Q: What does r2SCAN+rVV10 give for monoclinic Tl2USnS4 in P2/m?
A: The minimum U–S interatomic distance is 2.66 Å, the minimum Sn–S interatomic distance is 2.86 Å and the minimum Tl–S interatomic distance is 3.15 Å.

Task: estimate the r2SCAN result for YCoSn2 in Cmcm.
Answer: formation enthalpy -0.40 eV/atom

Task: estimate the r2SCAN result for Pt4Si in I4/m.
Answer: unscreened intraband plasma energy 5.97 eV, minimum principal-axis bare plasma energy ħω_p,min 5.27 eV, lowest bulk plasmon energy 17.82 eV, plasmonic figure of merit −ε′/ε″ at 633 nm 0.47, absorptance averaged over the solar spectrum in the opaque limit 35 % and daylight transmission at 10 nm thickness 29 %

Q: What does r2SCAN+SOC give for triclinic SnSO4 in P-1?
A: The spin splitting of the valence band is 0.00 meV, the valence-band spin-splitting coefficient α is 0.00 eV Å, the conduction-band spin splitting Δc is 0.00 meV and the spin-splitting coefficient αCB is 0.00 eV Å.

Q: What does r2SCAN give for triclinic TiTaSbO6 in P-1?
A: The electron effective mass mn* (density of states) is 8.7 m_e, the effective density of states for electrons at T = 300 K is 6.5e+20 cm⁻³, the ΔE to next CB is 0.01 eV, the hole effective mass is 1.3 m_e, the mh* (DOS) is 2.7 m_e and the NV (300 K) is 1.1e+20 cm⁻³.

Q: What does r2SCAN+U shifted to the HSE06 gap give for trigonal Ba3U2VO9 in P-3m1?
A: The static refractive index n(0) is 2.27, the ε_inf is 5.16, the 589 nm refractive index is 2.73, the long-wavelength birefringence is 0.037, the birefringence Δn at 589 nm is 0.335 and the absorption threshold for vertical transitions at α = 1 μm⁻¹ is 1.88 eV.

Q: What does r2SCAN give for monoclinic Ag2Au2Zn7 in C2/m?
A: The C44 is 54.0 GPa, the C55 is 33.5 GPa, the C66 is 54.8 GPa, the C15 is -3.0 GPa, the C25 is -4.1 GPa and the C35 is -0.4 GPa.

Task: estimate the r2SCAN+rVV10 result for triclinic C17H18O3 in P-1.
Answer: average volume per atom 8.7 A^3/atom